{"formula": "perovskite SrZrO3 with 1 Y for Zr and 1 Nb for Zr in 8 formula units", "case": "lowest arrangement found, stress-free, space group P-1, pseudocubic axes a ≤ b ≤ c", "xc": "PBEsol on r²SCAN+rVV10 geometries", "remark": "not checked against measurements", "site-averaged aa component of the Sr Born effective charge tensor [e]": 2.44, "mean Sr BEC along b [e]": 2.49, "⟨Z*_cc⟩ of Sr [e]": 2.55, "site-averaged aa component of the Zr Born effective charge tensor [e]": 5.95, "mean Zr BEC along b [e]": 5.93, "⟨Z*_cc⟩ of Zr [e]": 5.91}